DFT results

## NaNbS$_2$ (sodium niobium sulfide) [P6$_3$/mmc, hexagonal], carriers: electrons
PBEsol, with HSE06's band energies results
acoustic-mode share of the resistance to electron transport, to the nearest 5 percent: 5 %
electron density-of-states effective mass (HSE06): 2.15 m0